rev-vdW-DF2 gives the band of the skeletal bend at C bonded to Co, O and three Rh (mixed with the antisymmetric Co-C stretch of CH bonded to two C and Co; antisymmetric Rh-C stretch of C bonded to Co, O and three Rh; one mode per cell) at the reacting site after the step CoCp(CO)2 → Co(C5H5)(CO)* + CO* on clean Rh(111) (1.0 nm² supercell) (remark: such values missed their lab check in r2SCAN+rVV10; the product may have lower forms) a harmonic wavenumber of 354 cm-1. r2SCAN+rVV10 gives a 6-atom Fe cluster on monolayer 1T-HfS2 (lowest heaped or upright form) a shortest Fe-Fe distance within the cluster of 2.37 Å, a shortest distance to a surface S atom of 2.13 Å, a net Bader charge on the cluster of 2.19 e, a net Hirshfeld spin moment on the cluster of 16.0 μB and an adhesion energy against the free cluster frozen in this shape (positive if bound) of 8.16 eV. DD-PBE0 gives oxygen vacancy (V_O) in amorphous indium zinc oxide with In:Zn = 2:1 (sample size 23 (sites that can act as electron traps), Fermi level at EC) (remark: a learned potential made the glass; not checked against measurements) a share of sites whose stable charge is 0 of 30 %. r2SCAN+rVV10 gives the band of the symmetric Si-C stretch of CH3 bonded to Si (mixed with the symmetric Si-O stretch of O bonded to two Si; one mode per cell) at the reacting site before the step O-SiMe3* + BCl3 → O-BCl2* + SiMe3Cl (earlier: SiMe3(NMe2) binds at O-H and loses NMe2 as HNMe2) on (101) surface of α-cristobalite SiO2 with 4.9 Q³ silanols/nm² (1.6 nm² supercell) a mean length of the stretching bonds of 1.860 Å and a Cartesian force constant between the bond's two atoms (along the bond) of 15.3 eV/Å². r2SCAN predicts that the Si_Ga-Zn_Ga associate in GaN (charge 0, C1 symmetry, atom: the defect's Si, with 4 N as neighbours) has a single-atom (Einstein) wavenumber (stiffest axis, with all other atoms held) of 567 cm-1, a single-atom (Einstein) wavenumber (middle axis, with all other atoms held) of 530 cm-1 and a single-atom (Einstein) wavenumber (softest axis, with all other atoms held) of 521 cm-1. r2SCAN predicts that K interstitial in a-SnO2 (total charge +1, sample mean over the set of cells) (remark: a learned potential made the glass) has a Bader charge of K (at the transition state of migration) of 0.76 e, a net spin moment (at the transition state of migration) of 0.0 μB, a distance from K to its nearest atom (at the transition state of migration) of 2.30 Å and a strain energy of the glass (at the transition state of migration) of 2.95 eV. HSE06 on r2SCAN geometries predicts that an O atom (bonded to 2 In, 1 Ga and 1 Zn; to 1 In and 3 Zn without the defect; 2.76 Å from the defect) at an O vacancy with one H 3.5 Å away (charge -1; as H on metal; the missing O was bonded to 1 In and 3 Zn; the metals nearest to the vacant site are In at 1.6 Å, In at 1.8 Å, Zn at 2.0 Å, Zn at 3.6 Å and In at 3.9 Å) in InGaZnO4 (amorphous, quench rate = 270 K/ps) (remark: such values missed their lab check; a learned potential made the glass; metals trap two of the electrons, and in HSE06 such forms are almost never as stable as charge +1; includes a lasting rearrangement of the glass) has a quadrupole coupling C_Q of ¹⁷O of 3.30 MHz. r2SCAN gives an O atom (bonded to 3 In and 1 Zn at 2.09 to 2.24 Å) in a-InGaZnO (In:Ga:Zn = 2:3:1) (quenched, defect-free, sample ID 7) (remark: such values missed their lab check; a learned potential made the glass) a quadrupole coupling C_Q of ¹⁷O of -3.89 MHz and a field-gradient asymmetry η of 0.35. PBEsol on r2SCAN geometries gives Rh interstitial in a-TeO2 (average of the lowest-energy sites of the cells) (remark: not checked against measurements; a learned potential made the glass) a transition level above valence band (+3/+1) of 0.99 eV and a transition level above valence band (+1/-1) of 1.36 eV. r2SCAN gives interstitial hydrogen in amorphous indium scandium oxide (In:Sc = 5:1) (q = -1, O–H group with O–In = 2.15, 2.25 Å, O–Sc = 2.50 Å, H···O = 1.98 Å to the next O) (remark: a learned potential made the glass; this method's wavenumbers just missed their lab check) a harmonic O-H stretch wavenumber of 3614 cm-1, a O-H bond length of 0.970 Å and a Bader charge of H of 0.56 e. r2SCAN predicts that a Ga atom (bonded to 4 O; 3.05 Å from the defect) at interstitial H (charge -1; as H on metal; nearest metals Ga at 1.6 Å, Zn at 2.0 Å, Ga at 3.1 Å, Zn at 3.1 Å and Zn at 3.2 Å) in a-GaZnO (Ga:Zn = 5:1) (remark: such values missed their lab check; a learned potential made the glass; usually not the lowest form at this charge; includes a lasting rearrangement of the glass) has a quadrupole coupling C_Q of ⁷¹Ga of -10.3 MHz and a field-gradient asymmetry η of 0.07. HSE06 (partly with r2SCAN force constants) + T-matrix and Boltzmann transport predicts that K_C in 4H-SiC [No. 186] (4H, C(h) site, charge state +1, 2 unpaired electrons, free-carrier scattering neglected, defect concentration 1×10²⁰ cm⁻³) (remark: the same calculation in r2SCAN missed its lab check on dopants that give free carriers; the defect's scattering is probably a little low; leaves out scattering by the defect's spin or reorientation; from a small supercell, whose images affect the defect strongly) has a mean phonon-defect scattering rate from the force-constant change alone (2 THz) of 0.43 ns⁻¹, a mean phonon-defect scattering rate from the force-constant change alone (3 THz) of 2.9 ns⁻¹, a mean phonon-defect scattering rate from the force-constant change alone (4 THz) of 15 ns⁻¹, a mean phonon-defect scattering rate from the force-constant change alone (6 THz) of 330 ns⁻¹, a mean phonon-defect scattering rate from the force-constant change alone (8 THz) of 120 ns⁻¹ and a mean phonon-defect scattering rate from the force-constant change alone (12 THz) of 150 ns⁻¹. ωB97M-V/C-PCM//B3LYP-D4 predicts that H3PO4-mediated Si–O bond scission in the SiO2 model cluster SiF3-OSi(OH)3 in water (2 additional explicit water molecules, 1 M etchant, associative mechanism) (remark: this method missed its lab check; the vibrations don't confirm a saddle) has a Gibbs energy of the fourth transition state relative to the separated reactants (Si-O breaks, 25 °C) of 51.9 kJ/mol. PBEsol (partly with r2SCAN force constants) + T-matrix and Boltzmann transport gives Ni_i in ZnO (q = +2, S = 2/2, without phonon–carrier scattering, orientational average) (remark: the same calculation in r2SCAN missed its lab check on dopants that give free carriers; the defect's scattering is probably a little low; leaves out scattering by the defect's spin or reorientation) a threshold defect concentration (lowering the lattice thermal conductivity at 300 K by 10%) of 1.2e+19 cm⁻³ and a threshold defect concentration (lowering the lattice thermal conductivity at 300 K by 50%) of 2e+20 cm⁻³. r2SCAN gives an O atom (bonded to 1 In, 1 Ga and 1 Zn; 2.56 Å from the defect) at interstitial H (charge -1; as H on metal; nearest metals Ga at 1.6 Å, Ga at 2.0 Å, Ga at 2.9 Å, In at 3.0 Å and Zn at 3.3 Å) in a-InGaZnO (In:Ga:Zn = 1:3:6) (remark: not checked against measurements; a learned potential made the glass; usually not the lowest form at this charge; without the cell's charged background, about 0.2 eV higher per unit of positive charge; with the core hole its sign may differ) an initial-state O 1s binding-energy shift (relative to its element's mean in the defect-free film) of -0.02 eV and an initial-state O 1s binding-energy shift (relative to the same atom without the defect) of -0.17 eV. PBEsol ΔSCF on r2SCAN+rVV10 geometries predicts that an N atom (in C2H5N; bonded to 2 C, and to 2 Ir of the surface) of the adsorbed product of the step NMe2* → MeN=CH2* + H* (earlier: NMe2 is adsorbed alone) on clean Ir(111) (adsorbate coverage of 0.98 per nm²) (remark: not checked against measurements; the product may have lower forms) has a core-level N 1s binding-energy shift (relative to N bonded to H and 2 C in gaseous HNMe2, after adding the adsorbate-free surface's work function) of -0.53 eV. r2SCAN+rVV10 gives a neutral Pb atom on Si's site in clean As-terminated Si(001)-(2×1) (surface cell area 2.36 nm²) (remark: this method missed its lab check) a segregation energy from the ninth atomic layer to the second atomic layer (negative if favourable) of -0.65 eV, a segregation energy from the ninth atomic layer to the third atomic layer (between the dimer rows) (negative if favourable) of -0.49 eV, a segregation energy from the ninth atomic layer to the fourth atomic layer (between the dimer rows) (negative if favourable) of -0.36 eV, a segregation energy from the ninth atomic layer to the fourth atomic layer (under a dimer row) (negative if favourable) of 0.26 eV and a segregation energy from the ninth atomic layer to the sixth atomic layer (negative if favourable) of -0.02 eV. RPBE//rev-vdW-DF2 predicts that SiH2Cl2* → SiH2Cl* + Cl* on Ni/Si-terminated NiSi(111) with 1.9 Me-amd per nm² (1.54 nm² cell, Me-amd: N,N'-dimethylacetamidinate) (remark: an adsorbed state may be short-lived; the search may have missed a lower arrangement of the layer; getting through the layer probably has a higher barrier; an earlier saddle may be higher) has an activation barrier from the adsorbed reactant of 0.47 eV. r2SCAN+rVV10 predicts that a polar Pca2_1 HfO2(001) slab between the (110) faces of two tungsten electrodes shorted together (8 cation planes thick, bcc W strained to fit the film, abrupt single-domain model, polarization counted from cubic fluorite, with 1/2 H added for each outermost cation at its top interface) (remark: not checked against measurements) has a difference between the polarities in the two interfaces' mean electron barrier (polarized up minus down) of -0.16 eV, an energy difference between the polarities (polarized up minus down) of -0.11 J/m² and a voltage on the top electrode that makes both polarities equally stable (to first order) of 0.09 V. optB88-vdW//rev-vdW-DF2 predicts that SiCl4* → SiCl3* + Cl* over Si-terminated NiSi2(111) in the presence of 3.5 CH3 per nm² (1.15 nm² surface supercell) (remark: not checked against measurements) has a reaction energy (each species adsorbed separately) of -0.90 eV. HSE06 predicts that Ni on Hf's site in HfSiO4 [I41/amd] (charge 0, spin 1, about C1 symmetry, nucleus: Ni with 6 O at 2.02 to 2.21 Å, part of the defect and with the most spin) (remark: transition-metal guests' couplings missed their lab check; the orbital term is left out, and may be large) has an axial ⁶¹Ni hyperfine coupling b (A∥ = a + 2b) of 3.07 MHz. PBEsol ΔSCF on r2SCAN+rVV10 geometries predicts that a C atom (bonded to 2 H and 2 C; one of 2 alike) of intact adsorbed BuNH2 on (2×2)-O_hcp/Ru(0001) at θ_O = 0.25 (adsorbate coverage of 0.99 per nm²) (remark: not checked against measurements; the hole is probably overscreened in this small cell) has a core-level C 1s binding-energy shift (relative to C bonded to 2 H and 2 C in gaseous BuNH2, a mean over 2 such atoms, after adding the adsorbate-free surface's work function) of -0.43 eV. HSE06 on r2SCAN geometries gives an In atom (with a share of the trapped electrons; neighbours O at 2.16, 2.25, 2.25 and 2.27 Å; nearest metal In at 2.86 Å; 1.89 Å from the defect) at an O vacancy holding one H (charge -1; as H on metal; the missing O was bonded to 3 In and 1 Ga; nearest metals In at 1.9 Å, Ga at 2.1 Å, In at 2.1 Å, In at 2.6 Å and In at 3.3 Å) in amorphous In-Ga oxide (In:Ga = 2:1) (remark: such values missed their lab check, which had only other elements; a learned potential made the glass; the structure isn't a minimum in HSE06; it may ionize in a larger cell; metals trap two of the electrons, and in HSE06 such forms are almost never as stable as charge +1) a quadrupole coupling C_Q of ¹¹⁵In of 140 MHz and a field-gradient asymmetry η of 0.72. r2SCAN+rVV10 predicts that the reaction HBr(g) → HBr(surface, split or whole) on rearranged form of bare monoclinic ZrO2(001), after adsorbing 11.2 HBr per nm² (1.07 nm² cell) (remark: not checked against measurements; a rebuilt layer, which a real surface needn't reach) has a mean reaction energy (from zero up to this coverage) of -1.25 eV and a mean reaction energy (from 8.4 per nm² up to this coverage) of -0.62 eV.